Simulation summary

The band of the C-H stretch of CH bonded to two C and Ru (5 modes per cell) at the reacting site after the step RuCp2 → Ru(C5H5)* + C5H5* on uncovered (110) face of tungsten (1.1 nm² cell) was studied in GGA-PBEsol (remark: such values missed their lab check in r2SCAN+rVV10; the product may have lower forms), where its harmonic wavenumber (intensity-weighted mean) equals 3162 cm-1.

Within rev-vdW-DF2, the band of the antisymmetric Hf-Cl stretch of Cl bonded to Hf (one mode per cell) at the reacting site after the step Ga-O-H* + HfCl4 → Ga-O-HfCl3* + HCl (earlier: GaMe3 binds at O-H and loses Me as CH4, then H2O replaces the grafted group's Me with OH, releasing CH4 (twice)) on Q³ α-cristobalite SiO₂(101) surface (4.9 SiOH nm⁻²) (1.6 nm² cell) (remark: the product may have lower forms) is found to have a mean length of the stretching bonds of 2.373 Å.

a single Ag adatom on clean NiAl(110) was studied in r2SCAN+rVV10, where its distance to the nearest Ni atom (at the easiest hop's saddle) equals 2.45 Å, its height above the clean surface's outermost atom (at the easiest hop's saddle) equals 1.98 Å, its Bader charge (at the easiest hop's saddle) equals -0.24 e and its magnitude of its Hirshfeld spin moment (at the easiest hop's saddle) equals 0.00 μB.

Within DD-PBE0 on HSE06 geometries, a F interstitial adjacent to a Si-on-C antisite defect in 4H-carborundum (P6₃mc, hexagonal) (4H polytype, charge 0, spin 1/2, on the hexagonal site of C, about Cs symmetry, nucleus: Si with 4 C at 1.88 to 1.89 Å, 4.84 Å from the atom with the most spin) (remark: this charge is never the stable one; the isotropic part lacks core polarization) is found to have an isotropic ²⁹Si hyperfine coupling a of -14.5 MHz and an axial ²⁹Si hyperfine coupling b (A∥ = a + 2b) of -2.92 MHz.

Within HSE, In replacing Hf in t-hafnium(IV) oxide (remark: the host's gap may be too narrow; not checked against measurements) is found to have a transition level above valence band (+1/-1) of 1.53 eV and a transition level below conduction band (+1/-1) of 4.81 eV.

MoI₄* → MoI₃* + I* on Mo-precovered, Si-terminated tetragonal MoSi₂(112) (19.4 Mo/nm²) (1.24 nm² cell) was studied in harmonic transition-state theory on optB88-vdW//rev-vdW-DF2 (remark: the same calculation in rev-vdW-DF2 missed its lab check on clean surfaces' barriers; the barrier may be too high, as the path starts above the reactants' lowest state; the surface itself rearranges; the layer rearranges into a lower form than its reference; only an estimate, as no saddle converged; may be too fast, as any rise to the separated fragments isn't counted; further bonds break past the saddle), where its log10 of the reaction probability per collision from the gas (300 °C) equals 0.0.

Within r²SCAN, a free-standing 1.82 nm thick (110) film of titanium disilicide (Cmcm, orthorhombic) (32 atomic layers, both faces Si-terminated and cut 0.40 Å above the next Si layer, 300 K, current along [1-10]) (remark: not checked against measurements) is found to have a ballistic conductance per width (Fermi level shifted by -0.2 eV) of 3.56 G₀/nm, a ballistic conductance per width (Fermi level shifted by -0.1 eV) of 3.52 G₀/nm, a ballistic conductance per width (Fermi level shifted by +0.1 eV) of 5.40 G₀/nm and a ballistic conductance per width (Fermi level shifted by +0.2 eV) of 5.88 G₀/nm.

Within GGA-PBEsol, the band of the C-H stretch of CH3 bonded to Si (the lower in wavenumber of 2 such; one mode per cell) at the reacting site after the step SiMe3Cl → SiMe3* + Cl* on bare α-Al2O3(0001) (1.4 nm² cell) (remark: such values missed their lab check in r2SCAN+rVV10; other bonds also changed, which the equation doesn't show; the product may have lower forms) is found to have a harmonic wavenumber of 2802 cm-1.